Computed values

* Ge₃N₄O₃Y₂(100) (#113), d_slab = 7.8 Å: r2SCAN ionization energy 4.75 eV